Simulation summary

Compound  Symmetry  Case  Method  Atomic volume [Å3/atom]
Mn3As2  P-4m2  -  r2SCAN meta-GGA  17.5
Ba10O  P-4  no spin  r2SCAN meta-GGA  62.8